cubic TlTaO₃ [#227], (311) face
functional: r2SCAN
remark: may be polar
surface energy per unit area: 1.06 J/m^2

TaNb3N4 [P-6], (21-30) surface
functional: r2SCAN
surface energy per unit area: 2.97 J/m^2

tetragonal MgBeSe₂ [#122], (110) face
functional: r2SCAN
surface energy per unit area: 0.51 J/m^2

triclinic Ba₇Bi₂Te₄ [#1], (22̄1) face
functional: r²SCAN+rVV10
surface energy per unit area: 0.56 J/m^2

rhombohedral CoZr₂N₂Se₂ [#166], (101̄7) face
functional: r2SCAN
surface energy per unit area: 0.87 J/m^2

Cs8PdI6 [P4/mmm], (314) surface
functional: r²SCAN+rVV10
surface energy per unit area: 0.21 J/m^2

Pt5Si4 [P21/m], (001) surface
functional: r2SCAN
surface energy per unit area: 1.45 J/m^2

cubic MgNbIrZn [#216], (210) face
functional: r2SCAN
surface energy per unit area: 1.89 J/m^2

monoclinic Sc₂Zr₂N₃ [#12], (001) face
functional: r2SCAN
surface energy per unit area: 2.08 J/m^2

rhombohedral MgWN₂ [#160], (112̄0) face
functional: r2SCAN
surface energy per unit area: 3.44 J/m^2

orthorhombic Pt₆Cu₃H [#59], (031) face
functional: r2SCAN
surface energy per unit area: 1.41 J/m^2

rhombohedral CaPaBi₂ [#166], (101̄4) face
functional: r2SCAN
surface energy per unit area: 0.53 J/m^2

trigonal Nb₄PS₉ [#156], (0001) face
functional: r²SCAN+rVV10
surface energy per unit area: 0.07 J/m^2

trigonal SrZr₂CN₂ [#164], (011̄2) face
functional: r2SCAN
surface energy per unit area: 1.03 J/m^2

tetragonal PbZn₃₁Te₃₂ [#115], (201) face
functional: r²SCAN+rVV10
remark: may be polar
surface energy per unit area: 0.49 J/m^2

orthorhombic Y₅SiSe₄ [#71], (011) face
functional: r2SCAN
surface energy per unit area: 0.84 J/m^2